Simulation summary

At the r2SCAN+rVV10 level, a (201) slab of antimony selenide bromide (SbSeBr) (Pnma) shows a γ_surf of 0.22 J m-2.

According to r2SCAN+rVV10, a (10-13) slab of RbScS2O8 (P-3m1) (remark: perhaps lowered by a distortion) has a γ_surf of 0.52 J m-2.

At the r²SCAN level, a (210) slab of In9Ag4Y11 (Cmmm) shows a γ_surf of 1.19 J m-2.

According to r²SCAN, a (104) slab of Au3NiSc4 (P4/mmm) (no spin) has a γ_surf of 1.24 J m-2.

At the r2SCAN+rVV10 level, a (101) slab of Zn2GeSe4 (I-42m) shows a γ_surf of 0.46 J m-2.

According to r2SCAN+rVV10, a (221) slab of GaY3O6 (Cmc21) (remark: may be polar) has a γ_surf of 1.44 J m-2.

At the r2SCAN+rVV10 level, a (30-2) slab of Zn3Mg2SeS4 (Cm) shows a γ_surf of 0.70 J m-2.

According to r²SCAN, the (100) surface of Cd3Ga2Te6 (C2) has a γ_surf of 0.31 J m-2.